Calculated properties

B2 N1 Sb1 (P-6m2) was studied in rev-vdW-DF2 (remark: doubtful), where its c-axis lattice parameter equals 6.290 Å. Within r2SCAN+D3(BJ), ordered Mg0.5Zn0.5Cl2 (P-4m2) (uniaxial strain ε = +1% along [110]) (remark: doubtful) is found to have a c-axis lattice parameter of 10.37 Å.